## La₂PbSnS₆ in #14, under uniaxial strain of -3.6% in the [100] direction
GGA-PBEsol results
mean atomic volume: 24.1 Å³ per atom

## H₁₂CuSnN₂O₆ in #2, +3% (100) biaxial strain
PBEsol+D3 results
magnetic moment: 0.05 μB per atom

## GaAlN₂ in #31
GGA-PBE results
mean atomic volume: 11.2 Å³ per atom

## LuNiGa4 in Cmcm
GGA-PBE results
mean atomic volume: 16.9 Å³ per atom

## In₃GaP₄ in #215
GGA-PBE results
compression modulus: 63 GPa

## SbNiO₂F₂ in #15
r²SCAN results
magnetic moment: 0.00 μB per atom

## Sc₄Al₃N₇ in #166, biaxially strained by +2% in the (0001) plane, cell otherwise fixed
GGA-PBEsol results
theoretical E_gap: 0.36 eV

## Al₇As₄Sb₃ in #160, +0.5% (0001) biaxial strain
optB88-vdW results
electron band mass: 0.09 m₀